Calculations on CaIn2CdCl6 in R3 with DFT (LDA) yield a directionally averaged hole effective mass (harmonic mean) of 2.574 mₑ.

Calculations on LiCdInSe$_{3}$ in Cm, monoclinic (+2% biaxial strain in the (010) plane) with DFT-PBEsol (remark: doubtful) yield a directionally averaged hole effective mass (harmonic mean) of 0.371 mₑ.

With MS-PBEl, we obtain for Rb4HfTe4 in I-42m a directionally averaged hole effective mass (harmonic mean) of 2.634 mₑ.

With WC, we obtain for BaLuLiTe$_{3}$ in P2$_{1}$/m, monoclinic (remark: doubtful) a directionally averaged hole effective mass (harmonic mean) of 0.611 mₑ.

With mBJ, we obtain for NiTa$_{2}$O$_{6}$ (nickel tantalate) in Cmmm, orthorhombic (remark: not the ground state; doubtful) a directionally averaged hole effective mass (harmonic mean) of 4.044 mₑ.

With DFT (LDA), we obtain for C6H9N5Pd in P-1 (at 8 GPa) (remark: doubtful) a directionally averaged hole effective mass (harmonic mean) of 1.980 mₑ.

Calculations on GdAuOSe in P4/nmm, tetragonal with PBEsol+U (remark: doubtful: the gap is so narrow that the bands may be inverted) yield a directionally averaged hole effective mass (harmonic mean) of 0.249 mₑ.

Calculations on C$_{6}$H$_{4}$ClAs$_{3}$ in P$\bar{1}$, triclinic with r2SCAN+D3(BJ) (remark: doubtful) yield a directionally averaged hole effective mass (harmonic mean) of 1.071 mₑ.

Calculations on ZnTe (zinc telluride) in P6$_{4}$22, hexagonal (-1.2% biaxial strain in the (11-20) plane) with HLE17 yield a directionally averaged hole effective mass (harmonic mean) of 0.190 mₑ. Experimentally, unstrained ZnTe (zincblende, F-43m) has a hole mass of 0.68 m_e (300 K).

With SCAN+rVV10, we obtain for BaSr$_{2}$Lu$_{2}$O$_{6}$ in I4/mmm, tetragonal (on the lattice of BaSr2Sc2O6) a directionally averaged hole effective mass (harmonic mean) of 2.075 mₑ.

With DFT-PBEsol, we obtain for Na$_{2}$TlAsO$_{4}$ in I$\bar{4}$2m, tetragonal (on the lattice of Na2TlPO4) a directionally averaged hole effective mass (harmonic mean) of 1.351 mₑ, an elastic tensor component C$_{11}$ of 127.3 GPa, an elastic tensor component C$_{12}$ of 59.11 GPa, an elastic tensor component C$_{13}$ of 55.52 GPa and an elastic tensor component C$_{33}$ of 65.46 GPa.

With DFT-r2SCAN, we obtain for HfSiC$_{2}$ in P6$_{3}$mc, hexagonal a directionally averaged hole effective mass (harmonic mean) of 0.502 mₑ.

With DFT (LDA), we obtain for NaCuC$_{2}$ in P4/mmm, tetragonal a directionally averaged hole effective mass (harmonic mean) of 1.678 mₑ.

Calculations on CaCu$_{2}$Se$_{2}$ in P$\bar{3}$m1, trigonal with DFT-r2SCAN yield a directionally averaged hole effective mass (harmonic mean) of 0.330 mₑ.

With DFT-PBEsol, we obtain for Mg$_{3}$Zn$_{3}$S$_{4}$Se$_{2}$ in P3m1, trigonal a directionally averaged hole effective mass (harmonic mean) of 0.434 mₑ, a G$_{VRH}$ of 21.21 GPa, a VRH Young's modulus of 57.18 GPa, an elastic tensor component C$_{11}$ of 93.91 GPa and an elastic tensor component C$_{12}$ of 49.21 GPa.

With DFT-PBEsol, we obtain for InAlN$_{2}$ in Pmc2$_{1}$, orthorhombic a directionally averaged hole effective mass (harmonic mean) of 0.489 mₑ, a G$_{VRH}$ of 79.70 GPa, a VRH Young's modulus of 206.1 GPa, a ν$_{H}$ of 0.293 and a Vickers hardness (empirical model) of 12.04 GPa.

With DFT (LDA), we obtain for RbTe in Pbam (+1.6% uniaxial strain along [100]) a directionally averaged hole effective mass (harmonic mean) of 0.552 mₑ, an E$_{strain}$ of 0.618 meV atom⁻¹ and a uniaxial stress (+ tensile, − compressive) of 0.349 GPa.

With DFT (LDA), we obtain for Mg$_{2}$Al$_{2}$Se$_{5}$ in P$\bar{3}$m1, trigonal (at 1 GPa) a directionally averaged hole effective mass (harmonic mean) of 0.568 mₑ.

With DFT-PBEsol, we obtain for half-Heusler YNiSb (-0.8% biaxial strain in the (001) plane) (remark: doubtful: the gap is so narrow that the bands may be inverted) a directionally averaged hole effective mass (harmonic mean) of 0.266 mₑ.

Calculations on CuSiO$_{3}$ (copper(II) metasilicate) in Pmma, orthorhombic (-2.4% biaxial strain in the (001) plane) with mBEEF (remark: not the ground state; doubtful) yield a directionally averaged hole effective mass (harmonic mean) of 2.034 mₑ.

Calculations on C$_{26}$H$_{18}$N$_{4}$Ni in Cmc2$_{1}$, orthorhombic (at 6 GPa) with TM yield a directionally averaged hole effective mass (harmonic mean) of 1.703 mₑ.

With PBEsol+D3(BJ), we obtain for LuI$_{3}$ (lutetium(III) iodide) in P6$_{3}$/m, hexagonal (+1.8% shear strain between [0001] and [11-20]) a directionally averaged hole effective mass (harmonic mean) of 0.450 mₑ.

With LDA (VWN), we obtain for Sb$_{2}$O$_{3}$ (diantimony trioxide) in P2$_{1}$/m, monoclinic (at 6 GPa) (remark: doubtful) a directionally averaged hole effective mass (harmonic mean) of 0.915 mₑ.

With PBEsol+D3(BJ), we obtain for an ultrathin sheet of Sb$_{2}$SeS$_{2}$ (-1.5% biaxial strain in its plane) a directionally averaged hole effective mass (harmonic mean) of 0.650 mₑ.

With TASK, we obtain for Ag$_{2}$HgSnS$_{4}$ in Ama2, orthorhombic a directionally averaged hole effective mass (harmonic mean) of 0.392 mₑ.

Calculations on magnesium metagermanate ilmenite (+1% uniaxial strain along [0001]) with DFT-PBEsol yield a directionally averaged hole effective mass (harmonic mean) of 1.797 mₑ, an E$_{strain}$ of 0.688 meV atom⁻¹ and a uniaxial stress (+ tensile, − compressive) of 2.611 GPa.

Calculations on Hf$_{2}$Ni$_{2}$AlAs in I$\bar{4}$2d, tetragonal (+2% uniaxial strain along [001]) with DFT-HSE06 (remark: doubtful) yield a directionally averaged hole effective mass (harmonic mean) of 0.669 mₑ.

With DFT-r2SCAN, we obtain for MgSb$_{2}$O$_{6}$ (magnesium antimonate) in P$\bar{4}$2$_{1}$m, tetragonal (remark: doubtful) a directionally averaged hole effective mass (harmonic mean) of 5.817 mₑ.

Calculations on Ge2ZnO3 in P21/m with r2SCAN+rVV10 yield a directionally averaged hole effective mass (harmonic mean) of 0.945 mₑ.

With r2SCAN+D3(BJ), we obtain for C$_{30}$H$_{12}$O$_{4}$ in P$\bar{1}$, triclinic (at 2 GPa) a directionally averaged hole effective mass (harmonic mean) of 1.407 mₑ.

Calculations on MgCd$_{2}$Te$_{3}$ in Cc, monoclinic with DFT-r2SCAN yield a directionally averaged hole effective mass (harmonic mean) of 0.302 mₑ.

With DFT-PBEsol, we obtain for Rb2PtF6 in P-3m1 (remark: doubtful) a directionally averaged hole effective mass (harmonic mean) of 6.007 mₑ.